{"formula": "GB diffusion of P in the Σ5 (210)[001] symmetric tilt GB of fcc Cu", "xc": "RPBE", "remark": "the same calculation in r2SCAN missed its lab check", "relative energy of substitutional P, referenced to the most stable P state there [eV]": 0.00, "energy of the P_Cu–v_Cu pair above the most favourable P configuration there [eV]": 0.28, "excess energy of interstitial or interstitialcy P over the most favorable P state there [eV]": 0.11}